Calculated properties

AgCaAsO4 (Cmcm, #63)
functional: r2SCAN
density: 4.91 g/cm3
energy relative to competing phases: -5 meV per atom
cohesive energy of the solid: 4.58 eV atom⁻¹

In3HgCu2 (Pmma, #51)
functional: PBEsol, quasi-harmonic to first order
PBEsol coefficient of linear thermal expansion (CLTE) at 300 K, averaged over the three axes: 19.7 10⁻⁶/K
Grüneisen γ (PBEsol, 300 K): 2.07
α_V B_T (300 K, PBEsol): 4.16 MPa/K

CuRh3Ca4H12 (Im-3m, #229)
functional: r2SCAN
atomic volume: 9.6 Å^3/atom

PbCa (P4/mmm, #123)
functional: r2SCAN
integrated solar absorptance A_sol of an optically flat surface: 33 %
plasmonic quality factor −ε_1/ε_2 at 250 nm: 0.62
250 nm reflectivity: 51 %
visible light transmittance of a film 10 nm thick: 51 %

T2-Al2MgC2 (P-3m1, #164)
functional: HSE06
theoretical smallest direct band-gap energy E_g,dir: 3.83 eV

NbTi2C3 (P6_3/mmc, #194)
functional: PBEsol
logarithmically averaged phonon energy ħω_log: 36.2 meV
clean-limit London penetration depth: 77 nm
clean-limit coherence length: 20 nm
superconducting gap variation over the Fermi surface: 31 %
λ_ep⟨(ħω)²⟩: 1691 meV²

AgGaSiTe4 (I-4)
functional: r2SCAN+rVV10
heat of formation: -0.22 eV atom⁻¹

AgCaSb (F-43m, #216)
functional: a learned potential, quasi-harmonic to first order, on a structure that the potential relaxed and DFT didn't
orientationally averaged coefficient of linear thermal expansion α at 300 K from a machine-learned interatomic potential: 16.9 10⁻⁶/K
average coefficient of linear thermal expansion between 300 and 1000 K from a machine-learned interatomic potential: 17.3 10⁻⁶/K
thermodynamic Grüneisen parameter at 300 K computed with a machine-learned interatomic potential: 1.84
thermal pressure coefficient at 300 K from a machine-learning potential: 2.87 MPa/K
a-axis CTE at 300 K (MLIP): 16.9 10⁻⁶/K
α_b (300 K, MLIP): 16.9 10⁻⁶/K